Computed values

formula, symmetry, case, functional, energy relative to the unstrained cell [meV/atom], "mean in-plane stress, positive in tension [GPa]"
SnSi5, "C2/m, No. 12", -1.5% biaxial strain in the (100) plane, LDA, 5.287, -2.538